The reaction C6H6N* + H2O → aniline + OH* at a full inhibitor layer of aniline (bound by aniline + OH* → C6H6N* + H2O; 4.2 per nm²) on a-HfO2 (6.7 OH/nm²) (1.19 nm² cell) was studied in rev-vdW-DF2//r2SCAN+rVV10 (remark: r2SCAN+rVV10 missed its lab check on layers' densities and losses; a higher saddle may lie on the way; one patch of a glass that a learned potential made), where its activation energy from the adsorbed state equals 0.61 eV and its TS energy relative to separated reactants equals -0.27 eV.